Task: estimate the HSE06 on r2SCAN geometries result for F on C's site at the Si core of the 90° Shockley partial in SiC (F-43m) (Burgers vector 1/6⟨112⟩, line along ⟨110⟩, glide plane (111), core structure: glide set, with the double-period reconstruction, one defect per 12.3 Å of line) (remark: not checked against measurements).
Answer: thermodynamically stable defect charge state at the core, midgap Fermi level 1 e, equilibrium charge state q in the bulk for E_F = E_VBM + E_g/2 2 e, core-site defect level (+1/0) above bulk E_v 2.11 eV, ε(+3/+2) − E_VBM in the bulk 1.09 eV and ε(+2/+1) − E_VBM in the bulk 1.24 eV